Calculated properties

formula; case; functional; remark; result
hydroxylated (0001) surface of α-Al2O3 at a bridging OH coverage of 15.3 nm⁻²; "band of the Al-O stretch of OH bonded to two Al (mixed with the bend of OH bonded to two Al; motion of the slab's own bonds; 5 modes per cell) at the reacting site before the step O-H* + O-HfCl3* → (O)2HfCl2* + HCl (earlier: HfCl4 binds at O-H and loses Cl as HCl), simulation cell of 1.4 nm²"; rev-vdW-DF2; "not checked against measurements; less sure, as it couples to atoms that were held"; out-of-plane IR intensity per cell 19 km/mol
hydroxylated α-cristobalite SiO2(101) (single silanols, 4.9 OH/nm²); band of the symmetric C-H stretch of CH3 bonded to Si (2 modes per cell) at the reacting site after the step O-H* + SiMe3Cl → O-SiMe2Cl* + CH4, simulation cell of 1.6 nm²; DFT (PBEsol); "not checked against measurements; the product may have lower forms"; out-of-plane IR intensity per cell 1.5 km/mol
otherwise H-covered Si(110); band of the Si-H stretch of SiH bonded to Ge and two Si (one mode per cell) at the reacting site after the step GeH3* → GeH* + H2(g) (at two bonded surface atoms (Ge-GeH3 and Ge-H)), 1.3 nm² cell; DFT (PBEsol); "not checked against measurements; the product may have lower forms; rough, from few k-points"; total in-plane IR intensity per cell (both components added) 28 km/mol
β-Si3N4(0001) surface terminated with 6.0 NH2 and 6.0 NH per nm²; "band of the antisymmetric Si-C stretch of CH3 bonded to Si (mixed with the rock of CH3 bonded to Si; skeletal bend at Si bonded to two C, Cl and N; one mode per cell) at the reacting site after the step N-H* + SiMe3Cl → N-SiMe2Cl* + CH4, simulation cell of 1.5 nm²"; rev-vdW-DF2; "not checked against measurements; the product may have lower forms"; out-of-plane IR intensity per cell 2.1 km/mol
(-111) facet of monoclinic HfO2 hydroxylated to 2.3 terminal and 2.3 bridging OH sites per nm²; "band of the symmetric C-H stretch of CH3 bonded to Si (the higher in wavenumber of 2 such; one mode per cell) at the reacting site after the step O-H* + SiMe2(NMe2)2 → O-SiMe2(NMe2)* + HNMe2, simulation cell of 1.3 nm²"; DFT (PBEsol); "not checked against measurements; the product may have lower forms"; out-of-plane IR intensity per cell 2.2 km/mol
H/Si0.5Ge0.5(100)-(2×1) with two H per dimer (one on each atom); "band of the bend of GeH bonded to two Ge and Si (mixed with the bend of GeH bonded to Ge and two Si; 2 modes per cell), simulation cell of 1.2 nm²"; r2SCAN+rVV10; "not checked against measurements; this method's intensities are noisy on Si and Ge, and weak ones by twofold or more; one random arrangement of the alloy"; out-of-plane IR intensity per cell 0.7 km/mol